Relaxed structures from a DFT study of these cases:
- a Ge dangling bond (backed by two Si and one Ge) with B in place of the Ge near the interface of SiO2 on relaxed Si0.25Ge0.75(001)
- a Ge dangling bond (backed by two Si and one Ge) near the interface of SiO2 on relaxed Si0.25Ge0.75(001)

They can include metastable forms and reference structures, such as a clean host or a free molecule. Learned potentials proposed many of the starting structures, and made any amorphous part.

A periodic cell (BGe69H3O72Si66, charge -1, net moment 1 μB), relaxed in HSE06:
211
Lattice="11.2212 0 0 0 11.2212 0 0.0683 0.5976 30.4881" pbc="T T T"
O 10.575 5.551 0.111
O 11.136 0.307 0.364
O 3.582 11.115 0.445
Ge 6.677 1.164 0.498
Ge 1.672 7.412 0.496
O 5.375 9.29 0.459
Si 4.8 4.824 0.728
Si 6.682 6.379 0.746
Si 0.97 1.48 0.8
Si 10.085 10.364 0.834
Si 9.632 4.49 0.901
Si 5.882 8.371 1.724
Si 2.764 0.379 1.814
Ge 5.675 2.931 1.928
Ge 2.912 5.814 1.889
Ge 8.344 0.183 2.038
Ge 0.105 8.64 1.97
Ge 11.059 3.033 2.11
Ge 8.317 5.751 2.337
Ge 4.174 1.605 3.33
Ge 1.46 4.403 3.344
Ge 4.303 7.271 3.296
Ge 7.048 9.817 3.333
Ge 1.587 10.032 3.318
Ge 9.868 7.274 3.435
Ge 9.715 1.595 3.524
Ge 7.016 4.187 3.594
Ge 5.588 11.31 4.695
Ge 0.045 0.138 4.755
Si 2.835 3.006 4.766
Ge 5.577 5.748 4.797
Ge 0.036 5.786 4.79
Si 2.921 8.633 4.755
Si 8.483 8.614 4.836
Si 8.444 2.941 4.998
Ge 1.447 1.596 6.146
Ge 1.482 7.23 6.133
Ge 7 1.488 6.198
Si 4.182 4.366 6.18
Si 9.865 4.383 6.215
Ge 7.071 7.168 6.156
Si 4.233 9.982 6.171
Si 9.863 9.982 6.179
Ge 5.641 8.601 7.547
Ge 2.853 0.165 7.573
Ge 0.039 2.987 7.579
Ge 5.596 2.966 7.563
Ge 2.831 5.779 7.571
Ge 8.469 5.769 7.598
Ge 0.037 8.601 7.573
Ge 8.47 11.347 7.589
Ge 4.217 1.594 9.039
Ge 9.85 1.577 9.001
Ge 7.057 4.335 9.003
Ge 1.45 4.367 9.014
Ge 4.233 7.204 8.985
Ge 9.844 7.205 9.025
Ge 1.456 9.977 9.026
Ge 7.061 9.955 9.011
Si 2.854 3.019 10.424
Si 8.484 2.97 10.393
Ge 11.233 5.745 10.419
Ge 5.62 5.763 10.392
Si 2.87 8.588 10.407
Si 8.445 8.597 10.413
Ge 5.653 11.382 10.423
Ge 11.243 11.383 10.439
Ge 1.476 1.616 11.808
Ge 7.108 1.603 11.808
Si 9.835 4.33 11.787
Si 4.221 4.399 11.799
Ge 1.469 7.158 11.779
Ge 7.044 7.187 11.785
Si 4.248 9.966 11.77
Si 9.802 9.969 11.775
Ge 11.198 8.55 13.096
Ge 0.038 3.017 13.23
Ge 5.67 3.061 13.153
Ge 8.444 5.726 13.155
Ge 5.605 8.58 13.203
Ge 2.916 11.393 13.164
Ge 8.483 11.369 13.242
Ge 2.849 5.755 13.267
Ge 1.419 9.951 14.441
Ge 4.372 1.591 14.574
Ge 9.863 7.092 14.558
Ge 7.052 9.936 14.639
Ge 9.887 1.599 14.667
Ge 7.017 4.452 14.677
Ge 4.143 7.274 14.703
Ge 1.47 4.334 14.758
Si 8.54 8.536 15.928
Si 2.914 2.827 16.036
Si 8.424 2.994 15.989
Si 2.82 8.828 16.036
Ge 0.166 11.369 15.984
Ge 5.588 5.922 16.122
Ge 5.571 11.246 16.085
Ge 0.066 5.855 16.151
B 3.683 10.54 16.585
Si 2.281 0.69 17.05
Si 10.348 9.531 17.101
Si 7.167 1.489 17.29
Si 4.284 4.28 17.333
Si 0.931 7.909 17.265
Si 7.089 7.376 17.403
Ge 9.909 4.218 17.486
H 10.922 3.171 17.975
O 8.383 0.888 18.267
O 7.764 6.294 18.405
O 6.482 8.54 18.408
Si 5.6 2.702 18.501
O 3.313 5.044 18.466
O 9.878 9.943 18.636
O 2.072 0.652 18.715
O 1.07 7.726 18.922
O 4.466 1.673 19.075
Si 8.91 5.527 19.238
Si 8.975 11.073 19.351
O 0.918 5.217 19.622
Si 2.981 1.563 19.679
O 2.222 2.983 19.733
Si 2.385 4.566 19.7
O 6.362 3.285 19.808
O 9.987 6.632 19.76
Si 0.366 6.703 19.95
Si 6.613 9.153 19.895
O 7.671 10.364 20.017
O 5.147 9.657 20.403
O 9.926 0.604 20.459
O 8.198 4.918 20.579
Si 6.744 4.315 20.96
O 5.587 5.441 21.046
O 7.098 8.011 20.959
O 3.015 5.021 21.112
O 3.171 1.042 21.188
O 3.903 7.482 21.227
O 0.701 7.102 21.479
Si 4.193 5.952 21.662
Si 4.363 8.974 21.652
Si 10.543 11.466 21.919
O 3.09 9.834 22.132
O 10.065 9.95 22.166
O 0.93 11.473 22.161
O 6.825 3.489 22.34
Si 2.539 11.352 22.34
Si 6.887 8.013 22.562
O 5.475 8.783 22.847
O 9.888 1.23 23.018
Si 0.473 6.863 23.049
O 6.876 6.51 23.145
O 4.159 5.835 23.276
O 8.083 8.739 23.323
O 11.011 5.436 23.373
Si 9.624 9.124 23.462
O 10.657 7.925 23.655
O 3.083 0.618 23.793
O 1.869 6.99 23.844
Si 6.545 3.052 23.859
O 5.187 2.201 24.02
Si 9.313 1.936 24.344
O 7.708 2.038 24.322
O 9.892 3.416 24.414
Si 3.178 6.3 24.472
Si 10.124 4.973 24.64
Si 7.144 5.92 24.627
O 6.511 4.426 24.741
Si 4.076 1.363 24.837
O 8.74 5.789 24.803
O 9.665 9.992 24.788
O 2.806 5.002 25.343
O 3.919 7.378 25.417
O 9.746 1.159 25.696
O 3.205 2.433 25.667
O 6.51 6.978 25.693
O 4.75 11.57 25.927
O 10.947 5.188 26.006
Si 10.196 10.862 25.992
O 0.59 10.764 26.104
Si 3.223 3.863 26.393
Si 5.173 7.583 26.416
O 5.198 9.149 26.849
O 4.648 4.176 27.084
Si 4.496 10.578 27.198
O 9.566 10.262 27.357
O 2.888 10.441 27.353
Si 1.403 11.024 27.483
O 2.178 3.826 27.598
Si 10.718 5.092 27.59
O 1.297 1.375 27.785
O 4.991 6.704 27.763
O 9.218 5.591 27.958
O 10.932 3.564 28.126
Si 5.229 5.164 28.215
O 6.792 4.768 28.341
O 0.575 6.093 28.279
Si 1.16 2.862 28.368
O 5.026 11.148 28.641
Si 10.295 9.742 28.701
O 0.629 10.225 28.659
O 10.344 8.148 28.887
Si 8.061 5.438 29.073
Si 0.18 7.072 29.513
H 7.433 2.311 29.74
O 4.518 4.99 29.655
O 7.524 6.833 29.745
O 1.541 2.827 29.928
O 9.496 10.388 29.938
O 8.661 4.482 30.253
Si 5.098 11.326 30.28
H 2.74 9.026 30.433

A periodic cell (BGe69H3O72Si66, charge -2), relaxed in HSE06:
211
Lattice="11.2212 0 0 0 11.2212 0 0.0683 0.5976 30.4881" pbc="T T T"
O 10.575 5.54 0.106
O 11.123 0.317 0.348
O 3.575 11.115 0.43
Ge 6.674 1.163 0.501
Ge 1.675 7.412 0.504
O 5.37 9.287 0.456
Si 4.798 4.824 0.728
Si 6.679 6.379 0.744
Si 0.962 1.48 0.799
Si 10.082 10.369 0.835
Si 9.629 4.486 0.905
Si 5.881 8.371 1.726
Si 2.757 0.379 1.803
Ge 5.668 2.931 1.926
Ge 2.912 5.811 1.896
Ge 8.341 0.182 2.043
Ge 0.101 8.644 1.969
Ge 11.056 3.031 2.115
Ge 8.312 5.75 2.334
Ge 4.162 1.606 3.322
Ge 4.303 7.273 3.299
Ge 7.041 9.816 3.336
Ge 1.586 10.036 3.314
Ge 1.455 4.402 3.352
Ge 9.862 7.276 3.434
Ge 9.711 1.595 3.531
Ge 7.009 4.184 3.593
Ge 5.578 0.092 4.695
Ge 0.041 0.136 4.757
Si 2.831 3.003 4.768
Ge 5.574 5.748 4.8
Ge 0.032 5.789 4.794
Si 2.917 8.637 4.754
Si 8.477 8.614 4.838
Si 8.437 2.942 5.002
Ge 1.479 7.233 6.135
Ge 6.993 1.486 6.201
Ge 1.442 1.595 6.15
Si 4.178 4.365 6.18
Si 9.862 4.382 6.219
Ge 7.067 7.168 6.159
Si 4.228 9.982 6.173
Si 9.858 9.981 6.181
Ge 5.634 8.604 7.536
Ge 2.849 0.163 7.58
Ge 0.035 2.986 7.58
Ge 5.591 2.966 7.568
Ge 2.831 5.781 7.566
Ge 8.465 5.768 7.604
Ge 0.032 8.603 7.576
Ge 8.468 11.35 7.585
Ge 4.212 1.595 9.047
Ge 9.848 1.574 9.005
Ge 7.051 4.333 9.012
Ge 1.449 4.368 9.013
Ge 4.233 7.209 8.982
Ge 9.841 7.207 9.033
Ge 1.452 9.974 9.035
Ge 7.053 9.956 9.006
Si 2.849 3.023 10.427
Si 8.48 2.966 10.398
Ge 11.232 5.745 10.422
Ge 5.615 5.766 10.398
Si 2.871 8.586 10.411
Si 8.439 8.604 10.413
Ge 5.65 11.381 10.427
Ge 11.239 11.385 10.447
Ge 1.482 1.609 11.812
Ge 7.101 1.605 11.815
Si 9.835 4.327 11.786
Si 4.224 4.396 11.803
Ge 1.466 7.157 11.783
Ge 7.043 7.19 11.788
Si 4.243 9.964 11.775
Si 9.796 9.966 11.776
Ge 11.196 8.555 13.091
Ge 0.038 3.013 13.224
Ge 5.658 3.053 13.165
Ge 8.445 5.726 13.151
Ge 5.6 8.581 13.202
Ge 2.932 11.4 13.188
Ge 8.481 11.368 13.248
Ge 2.848 5.753 13.273
Ge 1.425 9.953 14.449
Ge 4.379 1.573 14.623
Ge 9.869 7.088 14.554
Ge 7.054 9.927 14.644
Ge 9.891 1.599 14.671
Ge 7.019 4.453 14.678
Ge 4.142 7.279 14.707
Ge 1.467 4.325 14.764
Si 8.552 8.533 15.927
Si 8.416 2.992 15.985
Si 2.841 8.85 16.041
Ge 0.177 11.377 15.993
Si 2.911 2.825 16.052
Ge 5.591 5.924 16.118
Ge 5.58 11.22 16.112
Ge 0.069 5.857 16.152
B 3.683 10.569 16.52
Si 2.304 0.688 17.042
Si 10.358 9.533 17.097
Si 7.179 1.475 17.291
Si 4.281 4.287 17.331
Si 0.948 7.915 17.265
Si 7.093 7.379 17.397
Ge 9.904 4.217 17.483
H 10.907 3.173 17.997
O 8.405 0.926 18.3
O 7.758 6.304 18.418
O 6.491 8.548 18.408
Si 5.608 2.708 18.479
O 3.32 5.049 18.482
O 9.88 9.947 18.636
O 2.094 0.652 18.717
O 1.077 7.729 18.93
O 4.488 1.7 19.12
Si 8.912 5.532 19.235
Si 8.988 11.081 19.352
O 0.917 5.215 19.63
Si 2.992 1.568 19.681
O 2.221 2.984 19.75
Si 2.385 4.566 19.704
O 6.402 3.313 19.765
O 9.989 6.638 19.762
Si 0.367 6.705 19.946
Si 6.624 9.163 19.889
O 7.683 10.372 20.021
O 5.158 9.664 20.407
O 9.942 0.596 20.472
O 8.208 4.939 20.595
Si 6.753 4.32 20.941
O 5.586 5.438 21.044
O 7.106 8.019 20.959
O 3.009 5.025 21.122
O 3.169 1.045 21.197
O 3.91 7.483 21.223
O 0.7 7.098 21.482
Si 4.371 8.975 21.646
Si 4.194 5.952 21.656
Si 10.552 11.455 21.927
O 3.096 9.83 22.132
O 10.076 9.937 22.175
O 0.936 11.463 22.181
O 6.816 3.477 22.317
Si 2.546 11.348 22.341
Si 6.889 8.016 22.557
O 5.477 8.782 22.848
O 9.895 1.215 23.031
Si 0.469 6.849 23.046
O 6.88 6.512 23.137
O 4.163 5.842 23.273
O 8.08 8.741 23.329
O 11.011 5.418 23.369
Si 9.625 9.111 23.465
O 10.645 7.901 23.659
O 3.088 0.606 23.8
Si 6.542 3.049 23.838
O 1.861 6.979 23.849
O 5.19 2.192 24.011
Si 9.313 1.928 24.349
O 7.71 2.043 24.308
O 9.906 3.402 24.436
Si 3.178 6.297 24.468
Si 10.125 4.964 24.64
Si 7.141 5.914 24.616
O 6.502 4.423 24.721
Si 4.082 1.356 24.835
O 8.735 5.771 24.797
O 9.674 9.975 24.794
O 2.814 4.995 25.337
O 3.915 7.376 25.416
O 9.723 1.143 25.704
O 3.213 2.428 25.667
O 6.507 6.97 25.685
O 4.759 11.568 25.928
O 10.947 5.201 26.003
Si 10.193 10.852 25.997
O 0.588 10.771 26.105
Si 3.229 3.859 26.392
Si 5.171 7.578 26.411
O 5.198 9.145 26.842
O 4.653 4.173 27.081
Si 4.499 10.575 27.197
O 2.889 10.443 27.344
O 9.567 10.247 27.359
Si 1.404 11.026 27.483
O 2.182 3.824 27.594
Si 10.718 5.097 27.589
O 1.301 1.377 27.784
O 4.991 6.701 27.758
O 9.218 5.592 27.954
O 10.933 3.565 28.111
Si 5.231 5.162 28.216
O 6.795 4.768 28.336
O 0.578 6.093 28.279
Si 1.16 2.865 28.366
O 5.028 11.141 28.638
Si 10.298 9.736 28.707
O 0.631 10.225 28.657
O 10.35 8.144 28.89
Si 8.062 5.439 29.073
Si 0.187 7.068 29.521
H 7.426 2.301 29.735
O 4.516 4.989 29.65
O 7.523 6.834 29.739
O 1.533 2.835 29.925
O 9.495 10.387 29.937
O 8.662 4.479 30.248
Si 5.097 11.325 30.282
H 2.74 9.018 30.421
